According to r2SCAN, Mg2Cu3Ge (R-3m) has a volume of 14.5 Å3/atom.

According to optB86b-vdW, Nb3W (Pm-3n) has a calculated energy gap of 0.00 eV.

According to TM, the Li-Zr-Ir-Pb compound LiZrIrPb (#216) has a volume of 17.3 Å3/atom.

According to PBEsol, GaAuSeTe (#9) has a volume of 26.7 Å3/atom.